DFT results

At the r2SCAN+rVV10 level, orthorhombic Co2S (Cmcm) (remark: doubtful: it includes the strain energy of another functional's geometry) shows an E_form of -0.11 eV atom⁻¹. At the PBEsol+DMFT level, monoclinic MgV2Se4 (C2/m) shows a maximum dynamically screened moment of a d shell in the paramagnetic state of 1.003 μB, a maximum instantaneous local moment of a d shell of 2.061 μB and a quasiparticle mass renormalization of 2.223.